- Ta2CoAl3 (P6_3/mmc, No. 194), neutral vacancy on the Al sublattice, 36-atom cell, chemical potentials of the pure elements: DFT (PBEsol) formation energy 3.02 eV
- Ta8Ru (I4/mmm, No. 139): DFT (LDA) D(E) averaged from about 0.2 eV below to about 0.2 eV above E_F 1.012 states/eV per atom
- ScAgCuIn (F-43m), (110) surface, 13.8 Å film: MGGAC D(E) averaged from about 0.2 eV below to about 0.2 eV above E_F 0.501 states/eV per atom
- Sr3Li2AuSn3 (R32): HSEsol+SOC calculated VBM–CBM gap 0.00 eV